Simulation summary

## amorphous InGaZnO4, O atom (bonded to 1 Ga and 3 Zn; 2.62 Å from the defect) at interstitial H (charge +1; as a hydroxyl; nearest metals Ga at 2.3 Å, Ga at 2.4 Å, Zn at 2.6 Å, Zn at 2.6 Å and Ga at 2.9 Å)
r2SCAN results
remark: not checked against measurements; a learned potential made the glass; without the cell's charged background, about 0.2 eV higher per unit of positive charge; with the core hole its sign may differ
initial-state O 1s binding-energy shift (relative to its element's mean in the defect-free film): -0.02 eV
initial-state O 1s binding-energy shift (relative to the same atom without the defect): 0.03 eV